r2SCAN predicts that Sr2Cu3Al6 (P-62m) has a states at the Fermi level of 0.34 per eV per atom.
r2SCAN predicts that Zn2Sn (Imm2) has a states at the Fermi level of 0.27 per eV per atom.
r2SCAN gives Sr2CuSn6 (Amm2) a states at the Fermi level of 0.36 per eV per atom.
r2SCAN predicts that La2Cu4InGe3 (P-4m2) has a states at the Fermi level of 0.36 per eV per atom.
r2SCAN gives Pd2Pt3Ge2 (C2/m) a states at the Fermi level of 0.36 per eV per atom.
r2SCAN gives Mg4AuSn2 (Cmmm) a states at the Fermi level of 0.36 per eV per atom.
r2SCAN gives Y2FeIrSi2 (P-4m2) a states at the Fermi level of 0.43 per eV per atom.
r2SCAN gives V3Co4Ga (P4/mmm) a states at the Fermi level of 0.46 per eV per atom.
r2SCAN predicts that Hf5C4N (Immm) has a states at the Fermi level of 0.14 per eV per atom.
r2SCAN predicts that Zr2VZnN (P4/mmm) has a states at the Fermi level of 0.16 per eV per atom.
r2SCAN gives Y2Zn6Ge3 (P-62m) a states at the Fermi level of 0.15 per eV per atom.
r2SCAN gives VRu2Ir (Amm2) a states at the Fermi level of 0.96 per eV per atom.
r2SCAN gives Ba3YTc2O9 (P63/mmc) a states at the Fermi level of 0.39 per eV per atom.
r2SCAN predicts that TaFeIrAl (F-43m) has a states at the Fermi level of 0.28 per eV per atom.
r2SCAN gives Y3MgCo2 (P4/mmm) a states at the Fermi level of 0.44 per eV per atom.
r2SCAN predicts that SrCa6Mg5 (Cmmm) has a states at the Fermi level of 0.81 per eV per atom.